When 1T-chromium ditelluride is calculated with r2SCAN+rVV10, the exfoliation energy is 27.54 meV/Å².